Simulation summary

Calculations on an H atom (neighbours Zn at 1.73 Å (which has 3 O), In at 1.90 Å (4 O); nearest O at 2.63 and 2.94 Å) at an O vacancy holding one H (charge +1; as H on metal; the missing O was bonded to 1 In, 1 Ga and 1 Zn; nearest metals In at 2.1 Å, Zn at 2.4 Å, Ga at 3.3 Å, In at 3.5 Å and Zn at 3.7 Å) in amorphous InGaZnO4 of low density (5.24 g/cm³) with DFT (r2SCAN) (remark: such values missed their lab check, which had only other elements; a learned potential made the glass; includes a lasting rearrangement of the glass) yield a quadrupole coupling C_Q of ²H of 0.049 MHz and a field-gradient asymmetry η of 0.46.